First-principles data

| Formula | Symmetry | Case | Functional | Remark | Result |
|---|---|---|---|---|---|
| rhombohedral TiZrPb$_{2}$O$_{6}$ | R3m | interstitial Pd atom | r2SCAN | - | nearest-neighbour Pd–O distance, charge state +4 2.00 angstrom; nearest-neighbour Pd–O distance, charge state +2 2.03 angstrom; nearest-neighbour Pd–O distance, charge state +1 2.19 angstrom; nearest-neighbour Pd–O distance, charge state 0 2.09 angstrom |
| ferroelectric NbLiO$_{3}$ | R3c | Pd atom occupying a Nb lattice site | r2SCAN | this charge state isn't settled | nearest-neighbour Pd–O distance, charge state +4 1.92 angstrom; Pd off-site displacement, q = +4 0.56 angstrom |